First-principles data

According to r²SCAN molecular dynamics, a recoil event initiated on the oxygen sublattice of SiO$_{2}$ (alpha-quartz phase, 2 bonds to Si, simulation cell of 180 atoms at 0 K, initial velocity roughly 3° from [11$\bar{2}$0] and 22° from head-on to a bonded neighbour, O atom 4.9 Å forward along that line and 0.3 Å off it, one run with recoil energy 39.1 eV) has a primary knock-on atom (PKA) kinetic energy E$_{k}$ at a simulation time of 314.23 fs of 0.10 eV and a primary knock-on atom (PKA) kinetic energy E$_{k}$ at a simulation time of 468.65 fs of 0.16 eV.
According to r²SCAN molecular dynamics, a recoil event initiated on the oxygen sublattice of HfO$_{2}$ (monoclinic baddeleyite structure, axes a < b < c, β = 99°, bonded to 4 Hf, 192-atom cell at 0 K, kicked along [-1 0.34 0.28], 20° from pointing at a bonded neighbour, on a line that passes 0.7 Å from the Hf atom 2.0 Å ahead, one trajectory after a recoil of 29.7 eV) (remark: the pseudopotentials are a few % off in the closest collision) has a primary knock-on atom (PKA) kinetic energy E$_{k}$ at a simulation time of 28.26 fs of 6.78 eV, a primary knock-on atom (PKA) kinetic energy E$_{k}$ at a simulation time of 42.46 fs of 1.07 eV, a primary knock-on atom (PKA) kinetic energy E$_{k}$ at a simulation time of 61.99 fs of 0.08 eV, a primary knock-on atom (PKA) kinetic energy E$_{k}$ at a simulation time of 92.83 fs of 1.41 eV, a primary knock-on atom (PKA) kinetic energy E$_{k}$ at a simulation time of 140.58 fs of 0.08 eV and a primary knock-on atom (PKA) kinetic energy E$_{k}$ at a simulation time of 210.61 fs of 0.15 eV.
At the r²SCAN molecular dynamics level, a recoil event initiated on the silicon sublattice of cubic Si (space group Fd$\bar{3}$m) (PKA coordinated by 4 Si, 144-atom supercell, 0 K, recoil direction [-0.49 -1 -0.87], 56° from the direction to a bonded neighbor, impact parameter 1.4 Å with the Si atom 3.6 Å ahead, single trajectory, PKA energy 18.8 eV) shows a primary knock-on atom (PKA) kinetic energy E$_{k}$ at a simulation time of 3.99 fs of 17.80 eV, a primary knock-on atom (PKA) kinetic energy E$_{k}$ at a simulation time of 5 fs of 17.36 eV, a primary knock-on atom (PKA) kinetic energy E$_{k}$ at a simulation time of 8.14 fs of 15.98 eV, a primary knock-on atom (PKA) kinetic energy E$_{k}$ at a simulation time of 11.4 fs of 14.88 eV, a primary knock-on atom (PKA) kinetic energy E$_{k}$ at a simulation time of 17.07 fs of 13.46 eV and a primary knock-on atom (PKA) kinetic energy E$_{k}$ at a simulation time of 24.42 fs of 10.44 eV.
At the r²SCAN molecular dynamics level, a recoil event initiated on the aluminum sublattice of hexagonal AlN (space group P6$_{3}$mc) (wurtzite structure, bonded to 4 N, 192-atom cell at 0 K, kicked along [0.78 0.11 -0.89 -1], 52° from pointing at a bonded neighbour, on a line that passes 1.0 Å from the Al atom 4.2 Å ahead, one trajectory after a recoil of 42.8 eV) shows a primary knock-on atom (PKA) kinetic energy E$_{k}$ at a simulation time of 36.34 fs of 2.49 eV, a primary knock-on atom (PKA) kinetic energy E$_{k}$ at a simulation time of 55.46 fs of 0.57 eV, a primary knock-on atom (PKA) kinetic energy E$_{k}$ at a simulation time of 81.83 fs of 0.15 eV, a primary knock-on atom (PKA) kinetic energy E$_{k}$ at a simulation time of 121.96 fs of 0.01 eV, a primary knock-on atom (PKA) kinetic energy E$_{k}$ at a simulation time of 181.99 fs of 0.23 eV and a primary knock-on atom (PKA) kinetic energy E$_{k}$ at a simulation time of 270.5 fs of 0.29 eV.
According to r²SCAN molecular dynamics, a recoiling C atom in SiC (space group F-43m) (bonded to 4 Si, 184-atom cell at 0 K, kicked along [0.32 -0.48 1], 26° from pointing at a bonded neighbour, on a line that passes 0.8 Å from the Si atom 1.7 Å ahead, one trajectory after a recoil of 39.1 eV) has a primary knock-on atom (PKA) kinetic energy E$_{k}$ at a simulation time of 2.25 fs of 33.49 eV, a primary knock-on atom (PKA) kinetic energy E$_{k}$ at a simulation time of 3.16 fs of 27.09 eV, a primary knock-on atom (PKA) kinetic energy E$_{k}$ at a simulation time of 5.16 fs of 16.03 eV, a primary knock-on atom (PKA) kinetic energy E$_{k}$ at a simulation time of 7.05 fs of 18.08 eV, a primary knock-on atom (PKA) kinetic energy E$_{k}$ at a simulation time of 10.97 fs of 16.45 eV and a primary knock-on atom (PKA) kinetic energy E$_{k}$ at a simulation time of 15.82 fs of 10.71 eV.
According to r²SCAN molecular dynamics, a recoil event initiated on the silicon sublattice of cubic ordered Si$_{0.5}$Ge$_{0.5}$ (space group F$\bar{4}$3m) (PKA coordinated by 4 Ge, 144-atom supercell, 0 K, recoil direction [-1 -0.72 0.65], 11° from the direction to a bonded neighbor, impact parameter 0.5 Å with the Ge atom 2.4 Å ahead, single trajectory, PKA energy 20.6 eV) has a primary knock-on atom (PKA) kinetic energy E$_{k}$ at a simulation time of 3.82 fs of 18.64 eV, a primary knock-on atom (PKA) kinetic energy E$_{k}$ at a simulation time of 4.81 fs of 17.20 eV, a primary knock-on atom (PKA) kinetic energy E$_{k}$ at a simulation time of 8.17 fs of 8.86 eV, a primary knock-on atom (PKA) kinetic energy E$_{k}$ at a simulation time of 11.24 fs of 2.08 eV, a primary knock-on atom (PKA) kinetic energy E$_{k}$ at a simulation time of 16.81 fs of 4.82 eV and a primary knock-on atom (PKA) kinetic energy E$_{k}$ at a simulation time of 26.01 fs of 4.36 eV.
At the r²SCAN molecular dynamics level, a recoil event initiated on the silicon sublattice of Si$_{3}$N$_{4}$ (β-Si3N4 structure, bonded to 4 N, 182-atom cell at 0 K, kicked along [0.18 -0.36 0.18 -1], 49° from pointing at a bonded neighbour, on a line that passes 0.8 Å from the Si atom 4.1 Å ahead, one trajectory after a recoil of 67.5 eV) shows a primary knock-on atom (PKA) kinetic energy E$_{k}$ at a simulation time of 36.44 fs of 0.74 eV, a primary knock-on atom (PKA) kinetic energy E$_{k}$ at a simulation time of 55.31 fs of 0.12 eV, a primary knock-on atom (PKA) kinetic energy E$_{k}$ at a simulation time of 82.74 fs of 0.07 eV, a primary knock-on atom (PKA) kinetic energy E$_{k}$ at a simulation time of 122.69 fs of 2.01 eV, a primary knock-on atom (PKA) kinetic energy E$_{k}$ at a simulation time of 184.51 fs of 0.68 eV and a primary knock-on atom (PKA) kinetic energy E$_{k}$ at a simulation time of 277.1 fs of 0.08 eV.
According to r²SCAN molecular dynamics, a recoiling C atom in C (space group Fd-3m) (bonded to 4 C, 184-atom cell at 0 K, kicked about 3° off [-1-1-1], 69° from pointing at a bonded neighbour, on a line that passes 0.2 Å from the C atom 4.6 Å ahead, one trajectory after a recoil of 32.6 eV) has a primary knock-on atom (PKA) kinetic energy E$_{k}$ at a simulation time of 25.31 fs of 1.19 eV, a primary knock-on atom (PKA) kinetic energy E$_{k}$ at a simulation time of 36.91 fs of 0.90 eV, a primary knock-on atom (PKA) kinetic energy E$_{k}$ at a simulation time of 53.29 fs of 1.07 eV, a primary knock-on atom (PKA) kinetic energy E$_{k}$ at a simulation time of 80.24 fs of 0.33 eV, a primary knock-on atom (PKA) kinetic energy E$_{k}$ at a simulation time of 120.02 fs of 0.08 eV and a primary knock-on atom (PKA) kinetic energy E$_{k}$ at a simulation time of 181.35 fs of 0.02 eV.
According to r²SCAN molecular dynamics, a recoiling Ge atom in Ge (space group Fd-3m) (bonded to 4 Ge, 144-atom cell at 0 K, kicked along [-0.04 -0.73 1], 35° from pointing at a bonded neighbour, on a line that passes 0.6 Å from the Ge atom 4.0 Å ahead, one trajectory after a recoil of 51.4 eV) has a primary knock-on atom (PKA) kinetic energy E$_{k}$ at a simulation time of 669.55 fs of 0.40 eV, a primary knock-on atom (PKA) kinetic energy E$_{k}$ at a simulation time of 999.03 fs of 0.49 eV and a primary knock-on atom (PKA) kinetic energy E$_{k}$ at a simulation time of 1494.67 fs of 0.12 eV.
According to r²SCAN molecular dynamics, a recoil event initiated on the oxygen sublattice of cubic MgO (space group Fm$\bar{3}$m) (individual trajectory, 184-atom cell, T = 0 K, struck atom bound to 6 Mg atoms and given 106 eV of kinetic energy, directed about 3° from [100] and 3° from the direction of a bonding partner, Mg atom 2.1 Å forward along the recoil axis at a lateral offset of 0.1 Å) has a primary knock-on atom (PKA) kinetic energy E$_{k}$ at a simulation time of 312.77 fs of 0.30 eV.